At the LDA + Kubo-Greenwood on PBEsol geometries level, amorphous Ru72W18N10 (melt-quenched, atoms at rest) (remark: the same calculation in r2SCAN missed its lab check on glasses; a learned potential made the glass) shows a zero-temperature resistivity of 111 μΩ-cm. According to PBEsol on HSE06 geometries, an N vacancy (charge +3; 4.2 Å into the GaN from the interface at the Ga face (0001) of GaN; nearest its centre are Ga at 2.4 Å, Ga at 2.4 Å and Ga at 2.4 Å) in a stack of epitaxial Al0.25Ga0.75N constrained to the in-plane lattice of its GaN(0001) substrate (remark: atoms' shifts narrowly missed their lab check; one small model of the interface; the alloy is an ordered stand-in) has a defect-induced ΔE_B(Ga 2p) (initial state, averaged over 3 atoms 2.4 Å from the defect center) of 1.92 eV, a defect-induced Ga 2p BE shift in the initial-state approximation (one atom, 2.5 Å from the defect center) of 1.71 eV, an initial-state ΔBE of N 1s induced by the defect, mean of 3 atoms at 3.2 Å from the defect's centre, the 3rd most positive of 3 sorts at that distance of 1.14 eV, an initial-state N 1s binding-energy shift caused by the defect, mean over 7 atoms 3.2 Å from the defect's centre, the 2nd highest in value of 3 sorts there of 1.26 eV, an initial-state N 1s binding-energy shift caused by the defect (mean over 2 atoms 3.2 Å from the defect's centre, the highest in value of 3 sorts there) of 1.31 eV and a defect-induced Ga 2p BE shift in the initial-state approximation (one atom, 3.2 Å from the defect center) of 1.15 eV. At the r2SCAN ΔSCF level, an O atom (of a hydroxyl; neighbours Ga at 1.92 Å (which has 4 O), Zn at 1.98 Å (4 O); H at 0.980 Å; 0.98 Å from the defect) at interstitial H (charge -1; as a hydroxyl; nearest metals Zn at 2.4 Å, Ga at 2.4 Å, Ga at 2.6 Å, Ga at 2.8 Å and Zn at 3.1 Å) in amorphous In-Ga-Zn-O (In:Ga:Zn = 1:3:6) (remark: a learned potential made the glass; metals trap two of the electrons, and in HSE06 such forms are almost never as stable as charge +1; without the cell's charged background, about 0.2 eV higher per unit of positive charge) shows an O 1s core-level binding energy shift relative to the O average in the defect-free film of 1.48 eV. At the RPBE at r2SCAN's lattice level, Mg on In's site next to interstitial H in zinc-blende InP (F-43m) (charge 0, C3v symmetry, local vibrational mode: the 2nd highest of 8, shared by the defect's H and Mg, 2-fold degenerate) (remark: the cell may be too small) shows a harmonic frequency calculated in the 64-atom host supercell with one k-point of 442 cm-1. At the HSE06 on r2SCAN geometries level, an O atom (bonded to 3 In and 1 Zn; 3.05 Å from the defect) at an O vacancy holding two H (charge +2; as one H on metal and a hydroxyl; the missing O was bonded to 1 In and 2 Ga; nearest metals Ga at 1.9 Å, Ga at 2.2 Å, In at 2.8 Å, In at 3.4 Å and In at 3.5 Å) in amorphous In-Ga-Zn-O (In:Ga:Zn = 3:1:1) (remark: such values missed their lab check; a learned potential made the glass) shows a ¹⁷O QCC (C_Q) of 3.94 MHz. At the r²SCAN level, an arsenic vacancy complexed with zinc substituting for gallium in zinc-blende GaAs (#216) (charge 0) (remark: such values missed their lab check, which had only other elements; one k-point can split like atoms by about 0.3 eV) shows a ΔE_B(Ga 2p) relative to the perfect crystal (initial state, mean of 2 atoms 2.9 Å from the defect centre) of 0.45 eV, a Ga 2p initial-state CLS (binding-energy scale, perfect-crystal reference) of one atom at a distance of 3.6 Å from the defect centre of 0.67 eV and a ΔE_B(Ga 2p) relative to the perfect crystal (initial state, mean of 3 atoms 4.9 Å from the defect centre) of -0.06 eV. According to HSE, an O vacancy holding one H (charge 0; as H on metal; the missing O was bonded to 1 Ga and 2 Zn; nearest metals Ga at 1.7 Å, Zn at 1.8 Å, Zn at 1.8 Å, In at 3.1 Å and Zn at 3.5 Å) in low-density amorphous InGaZnO4 (5.24 g/cm³) (remark: not checked against measurements; a learned potential made the glass; it may ionize in a larger cell) has an energy relative to the average of the two neighboring charge states (positive if this form is never stable) of 1.33 eV. At the HSE06+D3(BJ) level, an S vacancy with added H near the interface of amorphous HfO2 on monolayer MoS2 (1.5 Å into the monolayer MoS2 from interface 1) (remark: one site in one model; shallow levels aren't counted; the passivant doesn't stay bonded at the defect; its depth differs with its charge; a broken-symmetry spin state) shows an energetically favoured charge state with the Fermi level at the valence-band maximum of single-layer MoS2 of 1 e and an equilibrium charge state (E_F at the 1L-MoS2 CBM) of -1 e. According to rev-vdW-DF2, the band of the O-H stretch of weakly hydrogen-bonded OH bonded to Si (one mode per cell) at the reacting site after the step O-H* + O-Ru(EtCp)* → (O)2Ru* + EtCpH (earlier: Ru(EtCp)(dmpd) binds at O-H and loses dmpd as Hdmpd; dmpd = 2,4-dimethylpentadienyl) on a-SiO2 surface at a coverage of 4.1 OH/nm² (1.5 nm² cell) (remark: such values missed their lab check in r2SCAN+rVV10; one small patch, and a learned potential made the glass; the product may have lower forms) has a harmonic vibrational wavenumber ν̃ of 3646 cm-1. According to G0W0@ωB97X-D3(BJ)//ωB97X-D3(BJ), gaseous PdCl2 (name: palladium dichloride) (remark: not checked against measurements) has a negative of the energy of occupied level 1 relative to vacuum, counted from the highest, degenerate levels grouped of 10.5 eV, a negative of the energy of occupied level 2 relative to vacuum, counted from the highest, degenerate levels grouped of 10.9 eV, a negative of the energy of occupied level 3 relative to vacuum, counted from the highest, degenerate levels grouped of 11.1 eV, a negative of the energy of occupied level 4 relative to vacuum, counted from the highest, degenerate levels grouped of 11.2 eV, a negative of the energy of occupied level 5 relative to vacuum, counted from the highest, degenerate levels grouped of 11.3 eV and a negative of the energy of occupied level 6 relative to vacuum, counted from the highest, degenerate levels grouped of 12.0 eV. At the ωB97M-V/C-PCM//B3LYP-D4 level, the reaction of the OH⁻ anion with InCl2(H2O)–NHIn(OH)2(H2O) (model compound for InN) that cleaves the In–N linkage in water (3 further explicit waters, etchant at 1 mol/L, hydrolysis) (remark: this method missed its lab check; includes the metal's uptake of water; the metal may hold too few waters; forms with a further bridge, which can be much lower, were left out) shows a Gibbs free energy of association of the separated reactants into the reactant complex at 25 °C of -106.4 kJ/mol, a Gibbs free energy of activation for In–N bond cleavage at 25 °C relative to the separated reactants of -47.3 kJ/mol and a ΔG of the product complex vs. separated reactants (25 °C) of -111.1 kJ/mol. At the RPBE on rescaled PBEsol geometries level, a self-supporting film (orientation (111), thickness 1.13 nm) of Pt (#225) (5 atomic layers, with 7.5 H atoms/nm² adsorbed in an ordered layer on the top face, 300 K, current along [10-1]) (remark: not checked against measurements) shows a ballistic conductance per unit width of 23.6 G₀/nm, a ballistic conductance per unit cross-sectional area of 1.59 ×10¹⁵ S/m², a ratio of ballistic conductance per cross-sectional area to that of the bulk of 0.789, a conductivity ratio σ/σ_bulk assuming equal, constant relaxation times of 0.510 and a ballistic conductance normalized to the clean-film value in the same crystallographic direction of 0.858. According to HISS, an O vacancy with added F near the interface of monoclinic HfO2(001) on amorphous SiO2 (0.8 Å into the monoclinic HfO2 from interface 2) (remark: one site in one model; not checked against measurements) has an energy required to remove the F atom to a free neutral atom at fixed defect charge +1 of 7.33 eV and an energy required to remove the F atom to a free neutral atom at fixed defect charge 0 of 6.40 eV. At the rev-vdW-DF2 level, subsurface interstitial N under the W(100) surface (1.2 N atoms/nm², most stable site up to 2.15 Å deep) (remark: this method missed its lab check on pure metals) shows an E_abs(N) vs. NH3(g) − 3/2 H2(g) (exothermic if < 0) of 1.07 eV and an energy relative to the N adatom of 2.44 eV. According to r²SCAN, an O atom (bonded to 2 Ga and 1 Zn; 3.23 Å from the defect) at interstitial H (charge +1; as a hydroxyl; nearest metals Ga at 2.3 Å, Ga at 2.6 Å, Ga at 2.7 Å, Ga at 3.1 Å and Ga at 3.3 Å) in amorphous oxide of Ga and Zn in the atomic ratio 2:1 (remark: not checked against measurements; a learned potential made the glass; includes a lasting rearrangement of the glass; without the cell's charged background, about 0.2 eV higher per unit of positive charge; with the core hole its sign may differ) has an initial-state contribution to the O 1s binding energy shift from the average over O atoms in the defect-free film of 0.10 eV and an initial-state chemical shift of the O 1s XPS binding energy from the same atom's defect-free value of 0.39 eV. According to PBEsol on r2SCAN geometries, an extra Ni atom in amorphous SiBCN with 8% H (charge -1, Fermi level at mid-gap, mean over cells' lowest sites) (remark: not checked against measurements; the glass is a bond-switching model; the guest binds to a flaw of the glass in some cells; the glass settled further in some cells) has a solution energy referenced to bulk Ni of 1.10 eV and a solution energy referenced to the isolated Ni atom of -4.36 eV. At the r2SCAN+rVV10//rev-vdW-DF2 level, the reaction SiH2(CH3)2* → SiH2CH3* + CH3* on Ni(111) (remark: not checked against measurements) shows a reaction energy at infinite separation of the adsorbed species of -1.70 eV. At the r2SCAN+rVV10 level, SiMe3Cl adsorbed on β-Si3N4(0001) with 6.0 Si-H and 6.0 NH per nm² (coverage 0.67 per nm², intact) shows a shortest nonbonded Cl···H distance between adsorbate Cl and surface H of 2.61 Å and a largest change in d(Si–Cl) from the free to the adsorbed molecule of 0.024 Å. At the HSE06 ΔSCF on r2SCAN geometries level, an O atom (neighbours Ga at 1.89 Å (which has 4 O), Ga at 1.95 Å (5 O), Ga at 2.13 Å (5 O), In at 2.64 Å (6 O); 1.8 Å from the defect) at an O vacancy (charge +2; the missing O was bonded to 3 Ga; nearest metals Ga at 1.9 Å, Ga at 1.9 Å, Ga at 2.0 Å, Ga at 3.5 Å and Ga at 3.6 Å) in amorphous oxide of In and Ga in the atomic ratio 1:5 (remark: not checked against measurements; a learned potential made the glass; without the cell's charged background, about 0.2 eV higher per unit of positive charge) shows an O 1s core-level binding energy shift relative to the O average in the defect-free film of 0.37 eV. According to RPBE ΔSCF on r2SCAN+rVV10 geometries, an F atom (bonded to Hf; one of 2 alike) of intact adsorbed HfF4 on adsorbate-free Co (0001) facet (coverage 1.19 per nm²) (remark: not checked against measurements) has a F 1s binding energy shift relative to F bonded to Hf in gas-phase HfF4 (work function of the adsorbate-free surface added) of -3.11 eV. According to RPBE//r2SCAN+rVV10, the reaction Sn(SCH3)3* + F* → Sn vacancy + SnF(SCH3)3(g) at a top Sn atom (originally bonded to 5 O and 1 F) on fluorinated (110) surface of rutile SnO2 bearing 9.3 F atoms per nm² (1.29 nm² cell) (remark: not checked against measurements; a state may be metastable; sensitive to the slab's thickness) has a desorption energy of the etching product of 0.82 eV. According to r2SCAN on HSE06 geometries, germanium substituting for aluminum complexed with carbon substituting for oxygen in α-Al2O3 (charge +1, spin 1, about C1 symmetry, nucleus: C with 1 Ge at 1.86 Å and 3 Al at 1.98 to 2.19 Å, part of the defect and with the most spin) has a local spin population from Voronoi analysis of 1.432 electrons. According to PBEsol ΔSCF on r2SCAN+rVV10 geometries, a surface Ge atom (bonded to Si and 2 Ge, and to Ru of the adsorbate; 0.4 Å below the adsorbate-free surface's top heavy atom) beside intact adsorbed RuCp2 on clean, dimerized Si0.5Ge0.5(100) with p(2x2) dimer buckling (coverage 0.82 per nm²) (remark: its lab check passed, but had no case like this; one random arrangement of the alloy; partly dissociated, with a bond stretched by over 18%; a 3p hole stands in for the 3d one) has a binding energy E_b of the germanium 3d5/2 level with respect to the vacuum level of the surface without adsorbates (calibrated to one measured line) of 33.82 eV and a ΔE_B(Ge 3d5/2) relative to the substrate line of -0.11 eV. At the B2GP-PLYP-D3(BJ)//ωB97X-D3(BJ) level, the gas-phase dissociative ionization e⁻ + Cu(acac)(PMe3) → Cu(PMe3)⁺ + acac + 2 e⁻ (acac: acetylacetonato) (remark: not checked against measurements) shows a thermochemical reaction threshold ΔE(0 K) of 9.66 eV.